Calculated properties

compound & space group & theory & remark & formation energy referenced to the R-3m phases of GeTe and GeSe [meV atom⁻¹] \\
\hline
ordered GeTe$_{0.25}$Se$_{0.75}$ & R-3m, no. 166 & r2SCAN+rVV10 & doubtful: it includes the strain energy of another functional's geometry & 5.911 \\